First-principles data

When orthorhombic indium monosulfide (InS) in Pnnm is calculated with an optimally tuned hybrid (PBE-based, with a spin-orbit correction), the calculated optimally tuned hybrid-functional separation between the lowest direct gap and the fundamental gap is 0.33 eV.
When hexagonal zinc telluride in P63mc is calculated with an optimally tuned hybrid (PBE-based, with a spin-orbit correction), the calculated optimally tuned hybrid-functional separation between the lowest direct gap and the fundamental gap is 0.00 eV.
We ran an optimally tuned hybrid (PBE-based, with a spin-orbit correction) on HgMoO4 in C2/c and found that its calculated optimally tuned hybrid-functional separation between the lowest direct gap and the fundamental gap is 0.27 eV.
When tetragonal Ca1 O8 V2 Zr1 in I-4m2 is calculated with an optimally tuned hybrid (PBE-based, with a spin-orbit correction), the calculated optimally tuned hybrid-functional separation between the lowest direct gap and the fundamental gap is 0.00 eV.
When DySbTe3 in R3m is calculated with an optimally tuned hybrid (PBE-based) (remark: 4f levels left out), the calculated optimally tuned hybrid-functional separation between the lowest direct gap and the fundamental gap is 0.16 eV, the tuned percentage of short-range HF exchange is 30.0 % and the spread of the Wannier function used for tuning is 3.83 Å².
We ran an optimally tuned hybrid (PBE-based, with a spin-orbit correction) on orthorhombic As1 O5 P1 in P212121 and found that its calculated optimally tuned hybrid-functional separation between the lowest direct gap and the fundamental gap is 0.02 eV.
When triclinic Al1 Cu2 In1 S3 Se1 in P1 is calculated with an optimally tuned hybrid (PBE-based, with a spin-orbit correction), the calculated optimally tuned hybrid-functional separation between the lowest direct gap and the fundamental gap is 0.00 eV.
We ran an optimally tuned hybrid (PBE-based, with a spin-orbit correction) on rhombohedral B2 Cd1 Hf1 O6 in R-3 and found that its calculated optimally tuned hybrid-functional separation between the lowest direct gap and the fundamental gap is 0.58 eV.
We ran an optimally tuned hybrid (PBE-based, with a spin-orbit correction) on Ga2SiTe in I-42d and found that its calculated optimally tuned hybrid-functional separation between the lowest direct gap and the fundamental gap is 0.13 eV.
We ran an optimally tuned hybrid (PBE-based, with a spin-orbit correction) on rhombohedral Cd1 Ga2 O6 Sn1 in R3 and found that its calculated optimally tuned hybrid-functional separation between the lowest direct gap and the fundamental gap is 0.06 eV.
When Ag2CdSiSeS3 in Cm is calculated with an optimally tuned hybrid (PBE-based, with a spin-orbit correction), the calculated optimally tuned hybrid-functional separation between the lowest direct gap and the fundamental gap is 0.14 eV.
When monoclinic In3 S6 Sb1 in P21/m is calculated with an optimally tuned hybrid (PBE-based, with a spin-orbit correction), the calculated optimally tuned hybrid-functional separation between the lowest direct gap and the fundamental gap is 0.03 eV.